* tetragonal hafnium iron germanide (HfFeGe) in P4/nmm: N12 (remark: doubtful: it includes the strain energy of another functional's geometry) E$_{form}$ -0.70 eV per atom
* SrPdP in P213: BEEF-vdW (remark: doubtful: it includes the strain energy of another functional's geometry) E$_{form}$ -0.96 eV per atom
* trigonal Cd$_6$S$_2$Se$_3$Te in P31m: PBEsol+D3(BJ) (remark: doubtful: it includes the strain energy of another functional's geometry) E$_{form}$ -0.48 eV per atom
* monoclinic W$_2$S$_3$Te in Cm: r2SCAN+D3(BJ)-ATM+SOC (remark: doubtful: it includes the strain energy of another functional's geometry) E$_{form}$ -0.72 eV per atom